formula	functional	NH3 binding energy [kJ mol⁻¹]	H2O binding energy [kJ mol⁻¹]	PH3 binding energy [kJ mol⁻¹]	D_f [angstrom]
CHA-type AlAsO4 with Cd and a proton	PBE-D3	140	82.0	102	2.7